First-principles data

formula, symmetry, method, E_exf [meV/Å^2]
Ge2Te3, C2/m, r²SCAN+D4, 12.3